Calculated properties

Formula, System, Functional, Remark, Quadrupole interaction constant C_Q of the ⁷¹Ga nucleus [MHz]
low-density non-crystalline InGaZnO4 (mass density 5.53 g/cm³), "Ga atom (bonded to 4 O; 3.05 Å from the defect) at an O vacancy (charge +2; the missing O was bonded to 2 In and 1 Ga; nearest metals In at 2.4 Å, In at 2.5 Å, Ga at 2.9 Å, Ga at 3.0 Å and Zn at 3.1 Å)", HSE06 on r²SCAN geometries, such values missed their lab check; a learned potential made the glass, -16.2